Simulation summary

According to PBEsol on r2SCAN geometries, interstitially incorporated Ir in amorphous Y2O3 (charge state 0, averaged over cells) (remark: not checked against measurements; a learned potential made the glass) has a migration barrier over 10 Å from the lowest-energy site of 2.89 eV. At the PBEsol on r2SCAN geometries level, copper interstitial in methylated silica glass (SiCOH) with two methyls per three silicon atoms (charge state 0, averaged over cells) (remark: not checked against measurements; the glass is a bond-switching model; charge or spin leaves the guest in some cells; a lower path may be missing) shows a migration barrier over 10 Å from the lowest-energy site of 1.04 eV. At the HSE06 on r2SCAN geometries level, a single Ag interstitial in silicon-rich amorphous SiN:H with 13% H content (charge state +1, averaged over cells) (remark: not checked against measurements; the glass is a bond-switching model; a lower path may be missing) shows a migration barrier over 10 Å from the lowest-energy site of 1.95 eV. At the DFT (r2SCAN) level, an extra Rh atom in amorphous LaAlO3 (charge +1, mean over cells) (remark: not checked against measurements; a learned potential made the glass) shows a migration barrier over 10 Å from the lowest-energy site of 2.82 eV. At the r2SCAN+rVV10 on r2SCAN geometries level, Y interstitial in a-SiBCN with 8% H (charge state +1, averaged over cells) (remark: not checked against measurements; the glass is a bond-switching model; the guest binds to a flaw of the glass in some cells; may be too low, as a lower state was found; a lower path may be missing) shows a migration barrier over 10 Å from the lowest-energy site of 4.03 eV. At the r2SCAN+rVV10 on r2SCAN geometries level, an interstitial Y in p-OSG (SiCOH), CH3/Si = 2/3 (charge state +1, averaged over cells) (remark: not checked against measurements; the glass is a bond-switching model; a saddle is unconfirmed; a lower path may be missing) shows a migration barrier over 10 Å from the lowest-energy site of 5.08 eV. According to DFT (r2SCAN), interstitially incorporated Ir in amorphous Na2Si2O5 (charge state +2, averaged over cells) (remark: not checked against measurements; a learned potential made the glass; a lower path may be missing) has a migration barrier over 10 Å from the lowest-energy site of 3.24 eV. At the r2SCAN+rVV10 on r2SCAN geometries level, an extra Ru atom in amorphous GeO2 (charge +1, mean over cells) (remark: not checked against measurements; a learned potential made the glass; an electronic state is unsure) shows a migration barrier over 10 Å from the lowest-energy site of 1.96 eV. According to r2SCAN+rVV10 on r2SCAN geometries, interstitially incorporated Co in amorphous Al2SiO5 (charge state +2, averaged over cells) (remark: not checked against measurements; a learned potential made the glass) has a migration barrier over 10 Å from the lowest-energy site of 2.38 eV. At the DD-PBE0 on r2SCAN geometries level, interstitially incorporated Ru in amorphous ZrSiO4 (charge state 0, averaged over cells) (remark: not checked against measurements; a learned potential made the glass; an electronic state is unsure) shows a migration barrier over 10 Å from the lowest-energy site of 2.02 eV. According to PBEsol on r2SCAN geometries, interstitially incorporated Ag in amorphous Si4O5N2 (charge state 0, averaged over cells) (remark: not checked against measurements; a learned potential made the glass; charge or spin leaves the guest in some cells) has a migration barrier over 10 Å from the lowest-energy site of 1.81 eV. According to PBEsol on r2SCAN geometries, an interstitial Ni in p-OSG (SiCOH), CH3/Si = 2/3 (charge state 0, averaged over cells) (remark: not checked against measurements; the glass is a bond-switching model; a saddle is unconfirmed) has a migration barrier over 10 Å from the lowest-energy site of 1.40 eV. According to PBEsol on r2SCAN geometries, an interstitial Ru in p-OSG (SiCOH), CH3/Si = 2/3 (charge state +1, averaged over cells) (remark: not checked against measurements; the glass is a bond-switching model) has a migration barrier over 10 Å from the lowest-energy site of 0.80 eV. According to HSE06 on r2SCAN geometries, interstitially incorporated Mo in amorphous ZrSiO4 (charge state +2, averaged over cells) (remark: not checked against measurements; a learned potential made the glass) has a migration barrier over 10 Å from the lowest-energy site of 2.48 eV. At the r2SCAN+rVV10 on r2SCAN geometries level, an extra Mo in BPSG doped at 3 B and 2 P per 14 Si (charge state 0, averaged over cells) (remark: not checked against measurements; the glass is a bond-switching model; a lower path may be missing; an electronic state is unsure) shows a migration barrier over 10 Å from the lowest-energy site of 4.25 eV. At the PBEsol on r2SCAN geometries level, interstitially incorporated Ag in amorphous La2Si2O7 (charge state 0, averaged over cells) (remark: not checked against measurements; a learned potential made the glass) shows a migration barrier over 10 Å from the lowest-energy site of 1.57 eV. At the PBEsol on r2SCAN geometries level, Pb dissolved interstitially in amorphous silicon nitride SiN:H with 20% H (charge state 0, averaged over cells) (remark: not checked against measurements; the glass is a bond-switching model; a saddle is unconfirmed; the guest binds to a flaw of the glass in some cells; a lower path may be missing) shows a migration barrier over 10 Å from the lowest-energy site of 2.97 eV. At the r2SCAN+rVV10 on r2SCAN geometries level, one Ag atom inserted into an a-C:H network containing 36% hydrogen (charge state 0, averaged over cells) (remark: not checked against measurements; the glass is a bond-switching model; charge or spin leaves the guest in some cells; an electronic state is unsure; may be too low, as a lower state was found; a lower path may be missing) shows a migration barrier over 10 Å from the lowest-energy site of 1.33 eV. At the PBEsol on r2SCAN geometries level, Fe dissolved interstitially in amorphous silicon nitride SiN:H with 20% H (charge state 0, averaged over cells) (remark: not checked against measurements; the glass is a bond-switching model; an electronic state is unsure; the glass settles at the lowest site, which raises the barrier; a lower path may be missing; the guest binds to a flaw of the glass in some cells) shows a migration barrier over 10 Å from the lowest-energy site of 2.51 eV.